Simulation summary

titanium monosilicide (TiSi) in Pnma | DFT (r2SCAN) (remark: not checked against measurements) | area-normalized bulk ballistic conductance G<sub>bal</sub>/A along [001] at room temperature 0.232 ×10¹⁵ S/m²
an isolated pair of neutral Sr and Sb atoms, lowest electronic state found, the interaction energy over the bare nuclei's repulsion | scalar-relativistic r²SCAN (remark: not checked against measurements) | screening function at an interatomic distance of 0.7 Å 0.0246 | screening function at an interatomic distance of 0.8 Å 0.0170 | screening function at an interatomic distance of 0.9 Å 0.0119 | screening function at an interatomic distance of 1 Å 0.00865 | screening function at an interatomic distance of 1.1 Å 0.00641 | screening function at an interatomic distance of 1.2 Å 0.00481
amorphous InGaZnO<sub>4</sub> with a low mass density of 4.75 g cm⁻³, O atom (neighbours Ga at 1.82 Å (which has 4 O), In at 2.09 Å (4 O), In at 2.13 Å (3 O); 3.35 Å from the defect) at an O vacancy holding one H (charge -1; as H on metal; the missing O was bonded to 1 In, 1 Ga and 1 Zn; nearest metals In at 2.0 Å, Zn at 2.0 Å, Ga at 2.0 Å, Ga at 3.0 Å and Zn at 3.7 Å) | r²SCAN ΔSCF (remark: not checked against measurements; a learned potential made the glass; it may ionize in a larger cell; metals trap two of the electrons, and in HSE06 such forms are almost never as stable as charge +1; without the cell's charged background, about 0.2 eV higher per unit of positive charge) | O 1s core-level shift (CLS) from the mean O binding energy in the pristine film -0.61 eV
post-reaction complex for the gas-phase ligand metathesis RhCl3 + Zn(C2H5)2 → Rh(C2H5)Cl2 + Zn(C2H5)Cl, singlet | PW6B95-D3(BJ)//ωB97X-D3(BJ) (remark: not checked against measurements; a ground state's spin is unsure) | H − H(separated reactants) at 298 K -343.2 kJ mol⁻¹
hydroxylated α-Al2O3(0001), with 15.3 bridging OH per nm², C atom (in a molecule with no bond to the surface; bonded to 2 O and C) of intact adsorbed acetic acid, coverage 0.73 per nm² | r²SCAN ΔSCF on r²SCAN+rVV10 geometries (remark: not checked against measurements; less sure, as electrons probably drifted into a level that the hole pulls down) | C 1s binding energy shift relative to C bonded to 2 O and C in gas-phase AcOH -1.61 eV | C 1s final-state shift vs. C with 2 O and one C as nearest neighbors in AcOH vapor -1.24 eV
amorphous In-Zn-O with In:Zn = 1:3, O atom (bonded to 2 In and 2 Zn; 2.75 Å from the defect) at an O vacancy holding one H (charge -1; as H on metal; the missing O was bonded to 2 In and 2 Zn; nearest metals Zn at 1.8 Å, In at 2.0 Å, In at 2.3 Å, Zn at 2.4 Å and Zn at 3.3 Å) | HSE06 on r²SCAN geometries (remark: such values missed their lab check; a learned potential made the glass; it may ionize in a larger cell; metals trap two of the electrons, and in HSE06 such forms are almost never as stable as charge +1) | ¹⁷O QCC (C_Q) 1.36 MHz
reaction 3 IrH(PF3)4(g) + 5 SiH4(g) → Ir3Si5(s) + 12 PF3(g) + 23/2 H2(g) | rev-vdW-DF2 (remark: this method missed its lab check, putting depositions too far uphill) | reaction energy (electronic) 0.19 eV | Gibbs free energy of reaction at 200 °C and 1 bar partial pressure of each gas -10.96 eV | Gibbs free energy of reaction at 300 °C and 1 bar partial pressure of each gas -13.04 eV | Gibbs free energy of reaction at 400 °C and 1 bar partial pressure of each gas -15.11 eV
N vacancy near the heterointerface of Al<sub>0.25</sub>Ga<sub>0.75</sub>N grown pseudomorphically on GaN(0001), d = 6.2 Å from interface 2 into GaN, (000-1) N-face of GaN abutting Al<sub>0.25</sub>Ga<sub>0.75</sub>N, NN: 4 Ga | hybrid DFT (HSE06) (remark: one site in one model; a metastable level; this method missed its lab check) | vertical charge transition level above the GaN VBM (charge +2 → +1) 1.33 eV | ionic relaxation energy in charge state +1 after a vertical transition from charge state +2 0.93 eV | vertical charge transition level above the GaN VBM (charge +1 → +2) -0.37 eV | ionic relaxation energy in charge state +2 after a vertical transition from charge state +1 0.77 eV | mass-weighted distortion ΔQ (+2/+1) 3.6 amu^½ Å